Simulation summary

| crystal | symmetry | system | method | remark | E(pair) − E(isolated defects) [eV] |
|---|---|---|---|---|---|
| Al$_{7}$Ru$_{4}$Sb | P$\bar{1}$, no. 2 | pair in the far arrangement | PBEsol | doubtful: the cells may differ in a second way, such as a distortion that only some of them made, so their differences needn't come from the stated change | -0.693 |
| Li$_{2}$Cr$_{9}$Si$_{16}$ | C2, no. 5 | middle pair | LDA | doubtful: it includes the strain energy of another functional's geometry | 0.467 |